DFT results

[PBEsol] tetratantalum hafnium pentacarbide (C2/m), (100) face, t_film = 18.2 Å: mean distance to the nearest neighbour = 2.156 Å, distance between the film's outermost nuclei = 17.08 Å, shortest distance between two atoms = 2.005 Å
[PBE] Mg2ZnO3 (Immm), (001) face, t_film = 13.6 Å: mean distance to the nearest neighbour = 2.077 Å, distance between the film's outermost nuclei = 12.09 Å, shortest distance between two atoms = 2.011 Å
[PBEsol] S (Pm-3m), (001) surface, 20.3 Å film (remark: doubtful: the cells may differ in a second way, such as a distortion that only some of them made, so their differences needn't come from the stated change): mean distance to the nearest neighbour = 2.394 Å, distance between the film's outermost nuclei = 18.20 Å, shortest distance between two atoms = 2.250 Å
[PBE] wurtzite gallium phosphide (P6_3mc), (10-10) face, t_film = 6.7 Å: mean distance to the nearest neighbour = 2.321 Å, distance between the film's outermost nuclei = 4.952 Å, shortest distance between two atoms = 2.280 Å
[r2SCAN] TiCoSi4 (Amm2), (010) face, t_film = 6.9 Å: mean distance to the nearest neighbour = 2.343 Å, distance between the film's outermost nuclei = 5.715 Å, shortest distance between two atoms = 2.214 Å
[PBE+D3(BJ)] In4Te2SeS (Pm), sheet, 1L: mean distance to the nearest neighbour = 2.703 Å, height between the outermost atoms = 5.524 Å, lattice constant a = 4.122 Å, lattice constant b = 7.129 Å
[PBE+D3(BJ)] HfTaSe4 (P2/m), sheet, 1L: mean distance to the nearest neighbour = 2.619 Å, height between the outermost atoms = 3.282 Å, lattice constant a = 3.576 Å, lattice constant b = 6.221 Å
[PBEsol] PbSn2SSe2 (P-3m1), (10-10) face, t_film = 14.5 Å: mean distance to the nearest neighbour = 2.783 Å, distance between the film's outermost nuclei = 13.44 Å, shortest distance between two atoms = 2.665 Å
[PBE] PbSnS2 (R-3m), (11-20) face, t_film = 6.3 Å: mean distance to the nearest neighbour = 2.785 Å, distance between the film's outermost nuclei = 4.006 Å, shortest distance between two atoms = 2.656 Å
[PBE] Si5GeAs3P3, sheet: mean distance to the nearest neighbour = 2.336 Å, height between the outermost atoms = 4.854 Å, lattice constant a = 3.636 Å, lattice constant b = 21.07 Å, mean distance from Ge to its 4 nearest neighbours = 2.380 Å, mean distance from Si to its 4 nearest neighbours = 2.365 Å
[r2SCAN+D3(BJ)] 1T-TaS2 (P-3m1), sheet, 2 layers: mean distance to the nearest neighbour = 2.466 Å, height between the outermost atoms = 8.972 Å, mean spacing of the layers = 5.934 Å
[PBEsol] ZrTiGe2Si2 (C2), (100) face, t_film = 6.6 Å: mean distance to the nearest neighbour = 2.598 Å, distance between the film's outermost nuclei = 4.531 Å, shortest distance between two atoms = 2.506 Å
[PBEsol] KCaCO3F (P-6m2), (11-20) face, t_film = 5.1 Å: mean distance to the nearest neighbour = 1.772 Å, distance between the film's outermost nuclei = 4.461 Å, shortest distance between two atoms = 1.263 Å
[PBE] YAuSn (P6_3mc), (10-10) face, t_film = 16.3 Å: mean distance to the nearest neighbour = 2.877 Å, distance between the film's outermost nuclei = 15.27 Å, shortest distance between two atoms = 2.804 Å
[r2SCAN] InGaNAs (P3m1), (11-20) surface, 5.6 Å film: mean distance to the nearest neighbour = 2.074 Å, distance between the film's outermost nuclei = 4.566 Å, shortest distance between two atoms = 1.842 Å
[PBE+D3(BJ)] vanadium(III) chloride (R-3), sheet, 2L: mean distance to the nearest neighbour = 2.369 Å, height between the outermost atoms = 8.529 Å, mean spacing of the layers = 5.798 Å
[PBE] full-Heusler VMn2Al, (110) face, t_film = 8.2 Å (remark: doubtful): mean distance to the nearest neighbour = 2.469 Å, distance between the film's outermost nuclei = 6.496 Å, shortest distance between two atoms = 2.402 Å
[PBE+D3(BJ)] TiPBr (Pmmn), sheet, 1L: mean distance to the nearest neighbour = 2.476 Å, height between the outermost atoms = 5.546 Å, lattice constant a = 3.503 Å, lattice constant b = 4.821 Å
[PBEsol] WCu (P4/nmm), (100) face, t_film = 9.5 Å: mean distance to the nearest neighbour = 2.478 Å, distance between the film's outermost nuclei = 7.721 Å, shortest distance between two atoms = 2.444 Å
[r2SCAN+D3(BJ)] Sn3GeSe8 (P2/m), sheet, 2L: mean distance to the nearest neighbour = 2.647 Å, height between the outermost atoms = 9.476 Å, mean spacing of the layers = 6.221 Å
[PBEsol] Mg2CdO3 (I4/mmm), (110) surface, 6.7 Å film: mean distance to the nearest neighbour = 2.121 Å, distance between the film's outermost nuclei = 4.776 Å, shortest distance between two atoms = 2.063 Å
[PBEsol] lead telluride, (001) film, approx. thickness 10 Å, Sn instead of the outermost Pb: mean distance to the nearest neighbour = 3.086 Å, height between the outermost atoms = 6.321 Å, distance from a replaced site to the nearest atom of the rest of the film = 3.011 Å
[PBEsol] rock-salt LuS (Fm-3m), (110) surface, 7.5 Å film: mean distance to the nearest neighbour = 2.610 Å, distance between the film's outermost nuclei = 5.789 Å, shortest distance between two atoms = 2.561 Å
[PBE+D3(BJ)] GaSe (P-6m2), sheet, 3 layers: mean distance to the nearest neighbour = 2.461 Å, height between the outermost atoms = 20.68 Å, mean spacing of the layers = 7.933 Å